First-principles data

[SevenNet-l3i5 (machine-learned potential)] LaYSi2O7 (C2/c), C2 order with 33% unlike pairs: shear modulus (Hill average) = 43.98 GPa, Young's modulus (Hill average) = 118.3 GPa, highest zone-centre vibration of the computed cell = 1028 cm⁻¹, energy relative to the C2 order with 100% unlike pairs = 17.42 meV/atom, Poisson's ratio (Hill average) = 0.345, longitudinal speed of sound in a polycrystal = 6.644 km/s